## MnFe2Ni3 [P2/m]
MEAM (force field) results
polycrystalline shear modulus in the Voigt-Reuss-Hill approximation: 38.71 GPa
aggregate Young's modulus Y (VRH): 108.0 GPa
VRH Poisson's ratio: 0.395
longitudinal wave speed cL in a polycrystal: 5.219 km s⁻¹
isotropic aggregate VS: 2.173 km s⁻¹
Debye temperature derived from elastic moduli: 323.6 K

## Al2NiCo [Pmc21, no. 26], (010) face, d_slab = 4.9 Å
DFT (r2SCAN) results
remark: doubtful: it includes the strain energy of another functional's geometry
E_surf: 1.7 J/m²

## Be2CaAsP [C2/m, no. 12]
DFT (r2SCAN) results
electron effective mass m*: 0.44 mₑ

## 3R-MoSe2, As substituting for Se (site 1 of 2), biaxial ε∥ = -0.75% on (0001), doping level 1/24
DFT-LDA results
remark: doubtful: it includes the strain energy of another functional's geometry
substitution energy E_sub: 1.3 eV

## SiGe2S6 [C2, no. 5]
DFT (PBEsol) results
theoretical density: 3.063 g/cc
mean nearest-neighbour distance: 2.182 Å
a-axis length: 9.835 Å
b-axis length: 5.864 Å
unit-cell edge length c: 6.876 Å
conventional unit cell angle β: 91.06 deg

## Zr4Al2CN [P-3m1], O substituting for C, 1 in 4
MACE-MPA-0 (machine-learned potential) results
substitution energy E_sub: -3.2 eV

## ZnMgO2 [P3m1, no. 156], neutral Mg monovacancy (site 2 of 3), supercell of 36 atoms
DFT (PBEsol) results
average outward displacement of the defect's nearest neighbors: 0.303 Å
max. displacement of host atoms: 0.559 Å

## CuLiBr2 [Pmn21, no. 31], Cd substituting for Cu, doped with 25% cadmium
DFT (PBE) results
remark: doubtful
total magnetization of the cell: 0.450 Bohr magnetons
highest spin magnetic moment among all atomic sites: 0.096 Bohr magnetons

## Mn3SeTe2 [P-3m1], neutral Te-on-Mn antisite (next to 6 Te), 24-atom cell
DFT (PBEsol) results
average outward displacement of the defect's nearest neighbors: 0.262 Å
max. displacement of host atoms: 0.265 Å

## Li2TaNbO6 [R3]
DFT-LDA results
remark: doubtful: it includes the strain energy of another functional's geometry
energy relative to the composition-weighted average of LiNbO3 and LiTaO3 in their R3c forms: 2.043 meV/atom

## LiOH, two-dimensional structure
HSE03 results
electron affinity (EA): 1.1 eV

## CdGeI6 [P312], sheet, 3 layers
PBE+D3(BJ) results
electron affinity (EA): 5.9 eV